DFT results

At the ωB97M-V/SMD//B3LYP-D4 with no outer waters level, aqueous [NbOCl2(OH)(H2O)2] (distorted octahedral, singlet) shows a Wiberg bond order of the Nb–Cl bond of 0.68, a Nb–oxo Wiberg bond index of 1.92, a WBI(Nb–OH) of 1.00, a minimum niobium–water Wiberg bond index of 0.18 and a max Wiberg BO for Nb–aqua bonds of 0.29.
At the ωB97M-V/SMD//B3LYP-D4 with no outer waters level, [NbOCl(OH)₃(H₂O)]⁻ in aqueous solution (distorted octahedral, singlet) shows a Wiberg bond order of the Nb–Cl bond of 0.27, a Nb–oxo Wiberg bond index of 1.78, a minimum niobium–hydroxide Wiberg bond index of 0.76, a highest Wiberg bond index (WBI) between Nb and a hydroxide ligand of 0.81 and a niobium–water Wiberg bond order (WBO) of 0.25.